DFT results

Task: estimate the AM05 result for a Sc_Sr center (site 1 of 2) in Sr₆S₅Se (C2/m, No. 12) (1 of 24 replaced) (remark: doubtful: it includes the strain energy of another functional's geometry).
Answer: substitution energy 1.64 eV

Q: What does r2SCAN give for a P_Te center (site 1 of 6) in MgCd₄HgTe₆ (Cm, No. 8) (1 of 18 replaced)?
A: The substitution energy is 1.63 eV.

Task: estimate the PET-OMat-S (machine-learned potential) result for Pb substituting for Bi in LaNiBi (P63/mmc) (1 in 12).
Answer: substitution energy 0.63 eV

Q: What does vdW-DF2 give for P substituting for O (next to 2 Ir and 1 Mg) in MgIrO4 (Pnc2) (1 in 16) (remark: doubtful: it includes the strain energy of another functional's geometry)?
A: The substitution energy is 1.94 eV.